Simulation summary

Task: estimate the DFT-r2SCAN result for a sheet of Sb2S3 (+2.4% biaxial strain in its plane).
Answer: E$_{vac}$ − E$_{VBM}$ 5.89 eV

Task: estimate the DFT-PBEsol result for an isolated sheet of ordered GeS$_{1.5}$Se$_{0.5}$ (remark: doubtful).
Answer: E$_{vac}$ − E$_{VBM}$ 6.01 eV

Q: What does vdW-DF-cx give for an isolated sheet of ordered PbS$_{0.5}$Se$_{0.5}$ (+0.5% in-plane biaxial strain) (remark: doubtful)?
A: The E$_{vac}$ − E$_{VBM}$ is 4.43 eV.

Task: estimate the DFT-PBEsol result for an isolated sheet of LiBr (+3.2% in-plane biaxial strain).
Answer: E$_{vac}$ − E$_{VBM}$ 7.17 eV

Q: What does DFT (LDA) give for a sheet of CdBr2?
A: The E$_{vac}$ − E$_{VBM}$ is 7.23 eV.

Task: estimate the DFT (LDA) result for an isolated sheet of ordered W$_{0.5}$Mo$_{0.5}$S$_2$ (+0.75% in-plane biaxial strain).
Answer: E$_{vac}$ − E$_{VBM}$ 6.08 eV

Q: What does DFT-PBE give for an isolated sheet of SiGeS$_2$Se$_2$?
A: The E$_{vac}$ − E$_{VBM}$ is 5.91 eV.

Task: estimate the rev-vdW-DF2 result for an isolated sheet of ordered GeS$_{0.5}$Se$_{0.5}$ (+0.5% in-plane biaxial strain).
Answer: E$_{vac}$ − E$_{VBM}$ 4.83 eV

Q: What does DFT-PBEsol give for an isolated sheet of Ga$_2$AlIn$_3$Se$_6$ (+1.2% in-plane biaxial strain) (remark: doubtful)?
A: The E$_{vac}$ − E$_{VBM}$ is 6.07 eV.

Q: What does DFT-PBEsol give for an isolated sheet of SnGeBi$_4$Te$_8$ (+2% in-plane uniaxial strain perpendicular to the shortest lattice vector, other dimensions fixed) (remark: doubtful)?
A: The E$_{vac}$ − E$_{VBM}$ is 5.16 eV.

Q: What does PBE0@PBE give for an isolated sheet of WSSe (remark: doubtful)?
A: The E$_{vac}$ − E$_{VBM}$ is 6.39 eV.

Task: estimate the DFT-PBEsol result for an isolated sheet of ordered HfS$_{0.5}$Se$_{1.5}$.
Answer: E$_{vac}$ − E$_{VBM}$ 5.59 eV

Task: estimate the DFT-PBE result for an isolated sheet of TiMnCl$_6$.
Answer: E$_{vac}$ − E$_{VBM}$ 6.26 eV

Task: estimate the DFT-PBE result for an isolated sheet of PtAsF (remark: doubtful).
Answer: E$_{vac}$ − E$_{VBM}$ 6.04 eV

Q: What does DFT-PBEsol give for a sheet of InGaSe2 (+1.5% biaxial strain in its plane) (remark: doubtful)?
A: The E$_{vac}$ − E$_{VBM}$ is 5.96 eV.

Q: What does DFT-PBE give for a sheet of InI?
A: The E$_{vac}$ − E$_{VBM}$ is 4.89 eV.

Q: What does PBE+D3(BJ) give for a sheet of InGaS2 (on the lattice of InGaSe2) (remark: doubtful)?
A: The E$_{vac}$ − E$_{VBM}$ is 6.11 eV.

Task: estimate the DFT-PBEsol result for an isolated sheet of Sb$_3$GaSe$_4$Te$_2$ (remark: doubtful: the k-points may have missed a band edge, or a crossing of bands).
Answer: E$_{vac}$ − E$_{VBM}$ 5.10 eV

Task: estimate the DFT (LDA) result for a sheet of ZrSSe.
Answer: E$_{vac}$ − E$_{VBM}$ 5.95 eV

Q: What does DFT-HSE06 give for an isolated sheet of WS$_2$ (+1.2% in-plane biaxial strain)?
A: The E$_{vac}$ − E$_{VBM}$ is 6.10 eV.

Task: estimate the DFT-PBE result for a sheet of TaReS4.
Answer: E$_{vac}$ − E$_{VBM}$ 5.71 eV

Task: estimate the DFT-r2SCAN result for an isolated sheet of MoSe$_2$ (cell parameters taken from MoS$_2$).
Answer: E$_{vac}$ − E$_{VBM}$ 5.38 eV

Q: What does rev-vdW-DF2 give for an isolated sheet of SnZrS$_4$ (+2.4% in-plane uniaxial strain perpendicular to the shortest lattice vector, other dimensions fixed)?
A: The E$_{vac}$ − E$_{VBM}$ is 6.71 eV.

Task: estimate the optB86b-vdW result for a sheet of WTe2 (+1% biaxial strain in its plane).
Answer: E$_{vac}$ − E$_{VBM}$ 4.90 eV